Y-substituted polar orthorhombic Hf0.5Zr0.5O2 with Y on 6.25% of cation sites and 1.56% of the O sites vacant to compensate it, biaxially strained (-3%) (111) film, one Hf15Zr15Y2O63 special quasi-random supercell, monodomain state, direction 1 the long axis and direction 3 the polar axis, with P measured from fluorite / DFT-PBEsol (remark: not checked against measurements) / out-of-plane d33,f of a substrate-clamped film -4.82 pm/V
polar orthorhombic (Pca21) Hf0.5Zr0.5O2 with Gd on 12.5% of the cation sites and compensating vacancies on 3.12% of the O sites, (111) film at -2% biaxial strain, one quasi-random Hf14Zr14Gd4O62 cell, single domain, axis 1 the long one and 3 along the polarization as counted from fluorite / r²SCAN+rVV10 (remark: not checked against measurements) / out-of-plane d33,f of a substrate-clamped film -2.73 pm/V
Ba-substituted polar orthorhombic ZrO2 with Ba on 3.12% of cation sites and 1.56% of the O sites vacant to compensate it, biaxially strained (-2%) (001) film, one Zr31BaO63 special quasi-random supercell, monodomain state, direction 1 the long axis and direction 3 the polar axis, with P measured from fluorite / r²SCAN+rVV10 (remark: not checked against measurements; functionals disagree widely) / out-of-plane d33,f of a substrate-clamped film -2.80 pm/V
wurtzite Al0.75Sc0.25N with 8.33% B on the cation sublattice, film orientation (0001), -3% biaxial strain, single quasi-random Al32Sc12B4N48 supercell, mono-domain / DFT (LDA) (remark: the same calculation in r2SCAN+rVV10 missed its lab check) / out-of-plane d33,f of a substrate-clamped film 5.90 pm/V
Mg-substituted polar orthorhombic Hf0.5Zr0.5O2 with Mg on 3.12% of cation sites and 1.56% of the O sites vacant to compensate it, biaxially strained (-2%) (001) film, one Zr16Hf15MgO63 special quasi-random supercell, monodomain state, direction 1 the long axis and direction 3 the polar axis, with P measured from fluorite / r²SCAN+rVV10 (remark: not checked against measurements; functionals disagree widely) / out-of-plane d33,f of a substrate-clamped film -1.55 pm/V
polar orthorhombic ZrO2 (S.G. 29, Pca21), 3.12% O site vacancies, uncompensated, (001) thin film biaxially strained by +2%, Zr32O62 simulation cell, single-domain state, x_1 along the long axis, x_3 along P measured from fluorite / DFT (LDA) (remark: not checked against measurements) / out-of-plane d33,f of a substrate-clamped film -9.54 pm/V
wurtzite GaN co-doped with Zn (16.7% of cation sites) and Zr (16.7% of cation sites), film orientation (0001), +2% biaxial strain, single quasi-random Ga32Zn8Zr8N48 supercell, mono-domain / DFT-r2SCAN (remark: the same calculation in r2SCAN+rVV10 missed its lab check) / out-of-plane d33,f of a substrate-clamped film 9.24 pm/V
wurtzite AlN with 8.33% Y on the cation sublattice, film orientation (0001), +3% biaxial strain, single quasi-random Al44Y4N48 supercell, mono-domain / DFT (LDA) (remark: the same calculation in r2SCAN+rVV10 missed its lab check) / out-of-plane d33,f of a substrate-clamped film 10.67 pm/V